First-principles data

r2SCAN+rVV10 run on Pca2_1 Hf₀.₅Zr₀.₅O₂ (101) slab in vacuum (8 cation layers), polar axis along c, alternating Hf and Zr planes, 3 H₂O adsorbed per 37 Å² surface cell on each side (remark: not checked against measurements; it may have no barrier to the lower form; only metastable) finished: mean QTAIM charge of the cations in cation plane 7 from the surface at the positive end of the polarization = 2.68 e, mean QTAIM charge of the cations in cation plane 8 from the surface at the positive end of the polarization = 2.69 e
r2SCAN+rVV10 run on Pca2_1 ZrO₂ (011) slab in vacuum (8 cation layers), clean slab at -3% equibiaxial strain, polar axis along [001], surfaces named for the initial (as-cut) polarization direction (remark: not checked against measurements; the film left that phase as it relaxed, and what it became depends on the search) finished: mean QTAIM charge of the cations in cation plane 7 from the surface at the positive end of the polarization = 2.65 e, mean QTAIM charge of the cations in cation plane 8 from the surface at the positive end of the polarization = 2.62 e
r2SCAN+rVV10 run on Pca2_1 HfO₂ (101) slab in vacuum (8 cation layers), peroxide-type oxygen adsorption on both sides, 1 O per side per 36 Å² cell, polar c-axis (remark: not checked against measurements; it may have no barrier to the lower form; only metastable) finished: mean QTAIM charge of the cations in cation plane 7 from the surface at the positive end of the polarization = 2.64 e, mean QTAIM charge of the cations in cation plane 8 from the surface at the positive end of the polarization = 2.60 e